Calculated properties

tetragonal Co2B(101)/orthorhombic AlGaN2(010) [wurtzite (10-10)] by r²SCAN+rVV10 (remark: this method failed a lab check: work of separation) => interfacial work of separation 2.77 J/m2